Simulation summary

SevenNet-0+D3(BJ) (machine-learned potential) run on ordered NaTa₀.₅Nb₀.₅O₃ [R3, no. 146], (0001) biaxial strain, ε = +1.5% finished: volume = 12 Å³/atom
Stillinger-Weber (force field) run on CdHgSe2 [R3m], -3% biaxial strain in the (0001) plane, other dimensions held finished: energy relative to the unstrained cell = 20.47 meV/atom, mean in-plane stress, positive in tension = -4.139 GPa
rSCAN run on ordered ScIn₀.₅Al₀.₅O₃ [P6̄m2, no. 187] finished: calculated band gap = 3.0 eV
r²SCAN run on ordered Mg₀.₅Zn₀.₅Al₂O₄ [F4̄3m, no. 216] (remark: doubtful: it includes the strain energy of another functional's geometry) finished: energy of formation = -3.1 eV/atom
TPSS run on Cd3SeTe2 [P3m1], +1% uniaxial strain along [1-100] finished: hole mass (harmonic mean over directions) = 0.159 m_e
PBEsol run on spinel lithium zinc niobate, under uniaxial strain of -0.8% in the [001] direction finished: lattice constant a = 6.082 Å, lattice constant c = 8.281 Å, density = 4.971 g/cm³, mean distance to the nearest neighbour = 1.931 Å, shortest distance from Nb to its first shell of neighbours = 1.871 Å, longest distance from Nb to its first shell of neighbours = 2.156 Å; vs lab value: unstrained LiZnNbO4 (spinel, P4122): a = 6.082, c = 8.403 Å
LDA (VWN) run on Zr₃Sn₃N₈ [R3̄m, no. 166] (remark: doubtful) finished: hole mass (harmonic mean over directions) = 0.970 m_e
PBEsol run on SnZrSi₂O₈ [I4̄m2, no. 119] finished: elastic constant C13 = 146.6 GPa, elastic constant C33 = 449.6 GPa, elastic constant C44 = 94.74 GPa, Poisson's ratio (Hill average) = 0.303, longitudinal speed of sound in a polycrystal = 8.169 km/s, transverse speed of sound in a polycrystal = 4.346 km/s